DFT results

Compound & Space group & Theory & Remark & net magnetic moment μ [μ_B/atom] \\
\hline
Mg2CoSe3 & P-3m1 & r²SCAN+rVV10 & the magnetic order is undecided & 0.27 \\
rhombohedral Ni$_2$Rh$_2$O$_5$ & R$\bar{3}$m, No. 166 & r²SCAN+U & - & 0.00 \\
Mn2Au3 & I4/mmm & r2SCAN & - & 0.00 \\
BeGeW2Te6 & Cmmm & r²SCAN+rVV10 & - & 0.00 \\